compound	case	method	remark	+1/0 CTL referenced to the VBM of amorphous InGaZn4O7 [eV]
In on Al's site near the interface of amorphous Al2O3 on amorphous InGaZn4O7	0.9 Å into the amorphous Al2O3 from interface 1, at a site bonded to 4 O	r²SCAN	one site in one model; one charge is only metastable; the glass itself may hold the carrier; not converged with the cell's size; the same calculation in HSE06 missed its lab check	-0.50
an O vacancy with added N near the interface of amorphous HfO2 on amorphous InGaZn4O7	6.7 Å into the amorphous InGaZn4O7 from interface 1	r²SCAN	one site in one model; a metastable level in HSE06; the glass itself may hold the carrier; includes a wider rearrangement of the stack; the same calculation in HSE06 missed its lab check	0.70